DFT results

r2SCAN predicts that Ag5 B1 S4 (Pmmn, no. 59) has an imaginary part of the dielectric constant due to interband transitions at 0.5 eV of 0.01, an imaginary part of the dielectric constant due to interband transitions at 0.75 eV of 0.11, an imaginary part of the dielectric constant due to interband transitions at 1 eV of 0.98, an imaginary part of the dielectric constant due to interband transitions at 1.25 eV of 2.7, an imaginary part of the dielectric constant due to interband transitions at 1.5 eV of 4.4 and an imaginary part of the dielectric constant due to interband transitions at 2 eV of 3.9.
r2SCAN predicts that Ce2 N3 Rh1 (Immm, no. 71) has an imaginary part of the dielectric constant due to interband transitions at 0.5 eV of 15, an imaginary part of the dielectric constant due to interband transitions at 0.75 eV of 31, an imaginary part of the dielectric constant due to interband transitions at 1 eV of 21, an imaginary part of the dielectric constant due to interband transitions at 1.25 eV of 16, an imaginary part of the dielectric constant due to interband transitions at 1.5 eV of 18 and an imaginary part of the dielectric constant due to interband transitions at 2 eV of 14.
r2SCAN predicts that B2 Ce1 Ru2 (Fddd, no. 70) has an imaginary part of the dielectric constant due to interband transitions at 3 eV of 16 and an imaginary part of the dielectric constant due to interband transitions at 5 eV of 9.1.
r2SCAN gives Ba1 Cu2 Pd3 (P6/mmm, no. 191) an imaginary part of the dielectric constant due to interband transitions at 0.5 eV of 12, an imaginary part of the dielectric constant due to interband transitions at 0.75 eV of 7.7, an imaginary part of the dielectric constant due to interband transitions at 1 eV of 18, an imaginary part of the dielectric constant due to interband transitions at 1.25 eV of 26, an imaginary part of the dielectric constant due to interband transitions at 1.5 eV of 26 and an imaginary part of the dielectric constant due to interband transitions at 2 eV of 21.
r2SCAN predicts that Ca5Rh12Ga7 (R-3m) has an imaginary part of the dielectric constant due to interband transitions at 0.5 eV of 74, an imaginary part of the dielectric constant due to interband transitions at 0.75 eV of 58, an imaginary part of the dielectric constant due to interband transitions at 1 eV of 49, an imaginary part of the dielectric constant due to interband transitions at 1.25 eV of 35, an imaginary part of the dielectric constant due to interband transitions at 1.5 eV of 28 and an imaginary part of the dielectric constant due to interband transitions at 2 eV of 17.
r2SCAN gives Cu1 Mg1 Ni1 Zn1 (F-43m, no. 216) an imaginary part of the dielectric constant due to interband transitions at 3 eV of 11 and an imaginary part of the dielectric constant due to interband transitions at 5 eV of 5.9.
r2SCAN gives MgZr2Pd3 (P-3m1) an imaginary part of the dielectric constant due to interband transitions at 3 eV of 8.2 and an imaginary part of the dielectric constant due to interband transitions at 5 eV of 10.
r2SCAN predicts that Pd2 Rh1 Sn1 (I-4m2, no. 119) has an imaginary part of the dielectric constant due to interband transitions at 3 eV of 10 and an imaginary part of the dielectric constant due to interband transitions at 5 eV of 5.9.
r2SCAN predicts that Mo5As4 (I4/m) has an imaginary part of the dielectric constant due to interband transitions at 0.5 eV of 36, an imaginary part of the dielectric constant due to interband transitions at 0.75 eV of 28, an imaginary part of the dielectric constant due to interband transitions at 1 eV of 26, an imaginary part of the dielectric constant due to interband transitions at 1.25 eV of 24, an imaginary part of the dielectric constant due to interband transitions at 1.5 eV of 31 and an imaginary part of the dielectric constant due to interband transitions at 2 eV of 20.
r2SCAN gives Al2 La3 Pt4 (C2/m, no. 12) an imaginary part of the dielectric constant due to interband transitions at 0.5 eV of 80, an imaginary part of the dielectric constant due to interband transitions at 0.75 eV of 48, an imaginary part of the dielectric constant due to interband transitions at 1 eV of 32, an imaginary part of the dielectric constant due to interband transitions at 1.25 eV of 25, an imaginary part of the dielectric constant due to interband transitions at 1.5 eV of 22 and an imaginary part of the dielectric constant due to interband transitions at 2 eV of 13.
r2SCAN gives Au2 Mg3 Zn3 (Cmcm, no. 63) an imaginary part of the dielectric constant due to interband transitions at 3 eV of 9.5 and an imaginary part of the dielectric constant due to interband transitions at 5 eV of 2.9.
r2SCAN+rVV10 gives Nb2 Si1 Te4 (P2/m, no. 10) an imaginary part of the dielectric constant due to interband transitions at 3 eV of 12 and an imaginary part of the dielectric constant due to interband transitions at 5 eV of 14.
r2SCAN predicts that Ag1 Ba6 Pd2 (P-31m, no. 162) has an imaginary part of the dielectric constant due to interband transitions at 3 eV of 5.0 and an imaginary part of the dielectric constant due to interband transitions at 5 eV of 2.2.
r2SCAN predicts that C4 Ni1 Sr3 (C2/m, no. 12) has an imaginary part of the dielectric constant due to interband transitions at 3 eV of 4.5 and an imaginary part of the dielectric constant due to interband transitions at 5 eV of 3.4.
r2SCAN predicts that Sc2Ru3Si (P63/mmc) has an imaginary part of the dielectric constant due to interband transitions at 0.5 eV of 103, an imaginary part of the dielectric constant due to interband transitions at 0.75 eV of 61, an imaginary part of the dielectric constant due to interband transitions at 1 eV of 54, an imaginary part of the dielectric constant due to interband transitions at 1.25 eV of 44, an imaginary part of the dielectric constant due to interband transitions at 1.5 eV of 32 and an imaginary part of the dielectric constant due to interband transitions at 2 eV of 26.
r2SCAN predicts that Au4 Hf1 Pd2 (C2/m, no. 12) has an imaginary part of the dielectric constant due to interband transitions at 0.5 eV of 50, an imaginary part of the dielectric constant due to interband transitions at 0.75 eV of 34, an imaginary part of the dielectric constant due to interband transitions at 1 eV of 34, an imaginary part of the dielectric constant due to interband transitions at 1.25 eV of 27, an imaginary part of the dielectric constant due to interband transitions at 1.5 eV of 24 and an imaginary part of the dielectric constant due to interband transitions at 2 eV of 22.